crystal  symmetry  system  functional  remark  result
YNb2B6  P6/mmm, No. 191  -  r²SCAN+SOC  -  mean density of states in a window of roughly ±0.2 eV centred on E_F 0.227 states/eV per atom
Zr2S  P-3m1  (11-20) surface, 10.6 Å film  r2SCAN meta-GGA  -  mean density of states in a window of roughly ±0.2 eV centred on E_F 0.727 states/eV per atom
CaLaZnIn  F-43m, No. 216  (110) slab, 10.7 Å film  HSE06 hybrid DFT  doubtful  mean density of states in a window of roughly ±0.2 eV centred on E_F 0.519 states/eV per atom
ZrMo4  I4/m, No. 87  (100) slab, 14.3 Å film  r²SCAN+rVV10  -  mean density of states in a window of roughly ±0.2 eV centred on E_F 0.752 states/eV per atom
Nb4W3  R-3m  (0001) surface, 6.5 Å film  TASK  -  mean density of states in a window of roughly ±0.2 eV centred on E_F 1.377 states/eV per atom
RhPt2Al3  P4/mmm, No. 123  (110) slab, 8.2 Å film  v2-sregTM  -  mean density of states in a window of roughly ±0.2 eV centred on E_F 0.352 states/eV per atom
In3Cu2Co2Sb3  P3m1, No. 156  -  HSE06 hybrid DFT  -  mean density of states in a window of roughly ±0.2 eV centred on E_F 0.326 states/eV per atom
CuFeSb  P4/nmm, No. 129  (100) slab, 5.8 Å film  GGA-PBEsol  -  mean density of states in a window of roughly ±0.2 eV centred on E_F 0.737 states/eV per atom; spin polarisation in the vicinity of the Fermi level -36.40 %; largest single-site spin moment (m_max) 2.420 μB
Sc4RhGa3  P4/mmm, No. 123  -  optB88-vdW  -  mean density of states in a window of roughly ±0.2 eV centred on E_F 0.532 states/eV per atom
Mg4NiAu2  R-3m, No. 166  (10-10) slab, 3.9 Å film  r²SCAN+rVV10  -  mean density of states in a window of roughly ±0.2 eV centred on E_F 0.419 states/eV per atom
HfTaGaC  P-3m1, No. 164  -  r²SCAN+SOC  -  mean density of states in a window of roughly ±0.2 eV centred on E_F 0.288 states/eV per atom
Mg4Au3Ga  P4/mmm, No. 123  (110) slab, 9.3 Å film  r2SCAN meta-GGA  doubtful  mean density of states in a window of roughly ±0.2 eV centred on E_F 0.296 states/eV per atom
TaRhNiCu  I-4m2, No. 119  (100) slab, 5.7 Å film  GGA-PBEsol  -  mean density of states in a window of roughly ±0.2 eV centred on E_F 0.978 states/eV per atom
ZrPtZnIn  F-43m, No. 216  (110) slab, 9.3 Å film  r²SCAN+SOC  doubtful  mean density of states in a window of roughly ±0.2 eV centred on E_F 0.280 states/eV per atom
Y3AuAl3Si2  P-62m  -  mBEEF  -  mean density of states in a window of roughly ±0.2 eV centred on E_F 0.475 states/eV per atom
AlSnS2  R-3m, No. 166  (11-20) slab, 8.6 Å film  GGA-PBEsol  -  mean density of states in a window of roughly ±0.2 eV centred on E_F 0.248 states/eV per atom
Rh4CoGa5  P4/mmm, No. 123  (110) slab, 4.2 Å film  r2SCAN meta-GGA  -  mean density of states in a window of roughly ±0.2 eV centred on E_F 0.581 states/eV per atom; spin polarisation in the vicinity of the Fermi level 0.74 %; largest single-site spin moment (m_max) 1.670 μB
Ru3Pt2Ni  Cm, No. 8  (010) slab, 5.4 Å film  r2SCAN meta-GGA  -  mean density of states in a window of roughly ±0.2 eV centred on E_F 1.101 states/eV per atom; spin polarisation in the vicinity of the Fermi level -2.34 %; largest single-site spin moment (m_max) 1.517 μB
Sc3Pt2Ag3  P-62m, No. 189  -  SG4  -  mean density of states in a window of roughly ±0.2 eV centred on E_F 0.689 states/eV per atom
La2ZnGa2  C2/m  -  HSE06 hybrid DFT  -  mean density of states in a window of roughly ±0.2 eV centred on E_F 0.409 states/eV per atom
TaSnS4  P21/m, No. 11  2D form, 2 layers  r²SCAN+D3(BJ)  -  mean density of states in a window of roughly ±0.2 eV centred on E_F 0.222 states/eV per atom
La5Ir2Zn5  C2/m, No. 12  (100) slab, 5.7 Å film  GGA-PBEsol  -  mean density of states in a window of roughly ±0.2 eV centred on E_F 0.785 states/eV per atom
PdSnSe3  P21/m  sheet, 2 layers  LDA (VWN)  doubtful: the k-mesh, or the interpolation on it, may be too coarse  mean density of states in a window of roughly ±0.2 eV centred on E_F 0.369 states/eV per atom
CaMg5Sn6  -  (010) film, about 14 Å thick ({110} on the underlying tetragonal axes), with Ag for the outermost Mg  WC  doubtful  mean density of states in a window of roughly ±0.2 eV centred on E_F 0.418 states/eV per atom
BaPdP  P-6m2, No. 187  -  optPBE-vdW  -  mean density of states in a window of roughly ±0.2 eV centred on E_F 0.550 states/eV per atom; mean Fermi speed 4.822 10⁵ m/s
LaPdAuSn2  P21/m  -  r2SCAN meta-GGA  -  mean density of states in a window of roughly ±0.2 eV centred on E_F 0.403 states/eV per atom
Au4Cu3  I4/mmm  (100) surface, 5.8 Å film  optPBE-vdW  doubtful  mean density of states in a window of roughly ±0.2 eV centred on E_F 0.252 states/eV per atom
Nb2IrPdSi2  Pmc21, No. 26  (010) slab, 7.3 Å film  GGA-PBEsol  -  mean density of states in a window of roughly ±0.2 eV centred on E_F 0.775 states/eV per atom
Ti2Mo3  R-3m, No. 166  -  HSE06 hybrid DFT  -  mean density of states in a window of roughly ±0.2 eV centred on E_F 0.798 states/eV per atom
CaPtAl4  Cmcm, No. 63  (110) slab, 4.0 Å film  HISS  doubtful  mean density of states in a window of roughly ±0.2 eV centred on E_F 0.383 states/eV per atom
Zr4InSiC2  P-6m2, No. 187  -  HSE06 hybrid DFT  -  mean density of states in a window of roughly ±0.2 eV centred on E_F 0.302 states/eV per atom
TiCo2Al3  P4/mmm, No. 123  -  r2SCAN meta-GGA  -  mean density of states in a window of roughly ±0.2 eV centred on E_F 0.479 states/eV per atom